DFT results

crystal, space group, system, functional, remark, result
V_N near the SiO₂/GaN(11̄00) interface, -, "6.2 Å into the GaN from interface 1, at a site bonded to 4 Ga", HSE06, one site in one model; shallow levels aren't counted, stable charge with the Fermi level at the VBM of GaN 3 e; stable charge with the Fermi level at the CBM of GaN -1 e
wurtzite GaN, P63mc, "Li on Ga's site next to Mn on Ga's site, charge -2, spin 2, about Cs symmetry, nucleus: Ga with 4 N at 1.89 to 1.97 Å, 3.13 Å from the atom with the most spin, mean of 2 alike", HSE06, the isotropic part lacks core polarization, principal ⁶⁹Ga hyperfine value (smallest in size) 9.57 MHz; principal ⁶⁹Ga hyperfine value (middle in size) 10.3 MHz; principal ⁶⁹Ga hyperfine value (largest in size) 12.2 MHz